At the r²SCAN, for the best-conducting or the mean polarisation level, ErFe2Al (P63/mmc) (remark: above a zero of ε1 at 0.35 eV that is too damped to count) shows an energy ħω_pl of the lowest plasma resonance (highest-conductivity or mean polarisation) of 16.06 eV.
In the lab, ThOTe (P4/nmm) shows a density of 9.72 g/cm³ (PbFCl type, X-ray density, X-ray diffraction). According to r2SCAN, ThOTe (P4/nmm, tetragonal) has a calculated density of 8.52 g/cm3, an energy above the lowest-energy combination of other phases of -92 meV atom⁻¹ and an E_coh of 6.58 eV atom⁻¹.
At the r²SCAN+rVV10 level, RbF·H2O (Pnma) shows a volume per atom of 13.4 Å³/atom.
According to the Boltzmann equation for a metal (r²SCAN, scaled by Ziman's formula, with PBEsol's spin-orbit correction), Hf4C3O (Cmmm, orthorhombic) has a phonon contribution to the resistivity at 77 K from Ziman's formula with the r2SCAN functional and any spin-orbit coupling (SOC) correction of 1.56 μΩ-cm.
According to r2SCAN, Cu3FeS4 (I-42m) has a magnetization M of 0.38 μB per atom.
At the r²SCAN+rVV10, from the Fermi surface level, AsTeSe3 (P2_1/m, monoclinic) shows a mean free-carrier plasma frequency ωpl of 2.13 eV.
According to r²SCAN+rVV10, Co3AuSb12 (R-3, rhombohedral) has a volume per atom of 24.4 Å³/atom.
According to r2SCAN, β-MgPd3 has a bulk modulus K of 144 GPa.
According to linear response in r²SCAN, YPd2Al3 (P6/mmm, hexagonal) has a λep of 0.41.
According to r2SCAN, Sc3Cu2Hg4 (P-6, hexagonal) has a magnetization M of 0.00 μB per atom.
According to r2SCAN, Mg3NF3 (Pm-3m, cubic) has a κL along a at 300 K (BTE, r2SCAN) of 19.35 W m-1 K-1, a lattice thermal conductivity along the b axis at 300 K (BTE, r2SCAN) of 19.35 W m-1 K-1, a phonon thermal conductivity along the c axis at 300 K from r2SCAN Boltzmann transport calculations of 19.35 W m-1 K-1, a cutoff MFP giving half of the total lattice thermal conductivity at 300 K by the BTE with the r2SCAN meta-GGA of 34.2 nm, a lattice contribution to the thermal conductivity at 300 K (directional average, single isotope per element, r2SCAN + BTE) of 19.88 W m-1 K-1 and a τ_4ph⁻¹/τ_tot⁻¹ for heat-carrying modes (r2SCAN-BTE, T = 300 K) of 16.0 %.
According to strained cells' levels (r²SCAN, without spin-orbit coupling), tetradymite (Bi2Te2S) (R-3m, rhombohedral) has a CBM deformation potential E_def of 4.8 eV.